Computed values

monoclinic AuRb₄Br₂Cl (No. 10) by PET-OMAD-S (machine-learned potential) → shear modulus (Hill average) 6.97 GPa, Young's modulus (Hill average) 17.90 GPa, Poisson's ratio (Hill average) 0.284, longitudinal speed of sound in a polycrystal 2.433 km/s, transverse speed of sound in a polycrystal 1.335 km/s, elastic Debye temperature 130.7 K
monoclinic In₈Te₃Se₃S₂ (No. 6), Ga(In) center (site 7 of 8), 1-in-16 replacement by HSE06+D3(BJ) → calculated widest gap near the Fermi level 1.076 eV, calculated gap between filled and empty levels 1.076 eV
orthorhombic PdV₄(0 1 0) surface (No. 69), 8.5 Å thick layer by vdW-DF (remark: doubtful: it includes the strain energy of another functional's geometry) → surface energy 2.11 J/m2
tetragonal WY₂O₆ (No. 136), Mo(W) center, 1-in-4 replacement by HSE06 → calculated widest gap near the Fermi level 3.562 eV, calculated gap between filled and empty levels 3.562 eV
tetragonal Ir₅VNb₄(1 1 0) surface (No. 123), 6.0 Å thick layer by HSE12 → calculated band gap 0.00 eV
cubic AlCo₇ (No. 225), Bᵢ⁰ center, simulation box of 32 atoms by SCAN+rVV10 (remark: doubtful) → net spin moment of the cell 42.47 μB
Ga6N5Sb (Pm), neutral Ga vacancy (site 4 of 6), 24-atom cell by HSE06 → density of states within about 0.4 eV of the Fermi level 0.242 states/eV per atom
2H-CuScO₂, Fe(Sc) center, 1-in-8 replacement by WC → net spin moment of the cell 5 μB, largest spin moment on one atom 4.004 μB
MoRu (C2), (100) surface, 14.0 Å film by r2SCAN → density of states within about 0.2 eV of the Fermi level 1.003 states/eV per atom
trigonal Al₃In₃P₂As₄ (No. 156), In(Al)⁰ center (next to 4 P), simulation box of 48 atoms by HSE06 → mean outward shift of the defect site's first shell of neighbours 0.125 Å, largest shift of a host atom 0.140 Å
cubic In₂Y₆CO (No. 225), B(O) center, 1-in-4 replacement by r2SCAN → lattice constant a 9.759 Å, mean distance from the doped site to its 6 nearest neighbours 2.467 Å, change in volume per atom 2.435 %
Fe4Co2SnSi (P-4m2) by PBEsol+DMFT → largest lasting moment of a d shell in the paramagnet 2.455 μB, largest instantaneous moment of a d shell 2.671 μB
tetragonal GdTe₂(1 0 0) surface (No. 129), 6.6 Å thick layer by HISS (remark: doubtful: it includes the strain energy of another functional's geometry) → surface energy 0.70 J/m2
monoclinic AlCsSe₂(0 0 1) surface (No. 15), 11.1 Å thick layer by HSE06 → calculated smallest direct gap 3.510 eV
trigonal CoSrAsO₆ (No. 149) by PET-OMat-S+D3(BJ) (machine-learned potential) → volume 12.5 Å³/atom
tetragonal FeNi₃(1 1 0) surface (No. 123), 3.5 Å thick layer by r2SCAN → density of states within about 0.2 eV of the Fermi level 1.112 states/eV per atom, spin polarisation near the Fermi level -74.75 %, largest spin moment on one atom 3.286 μB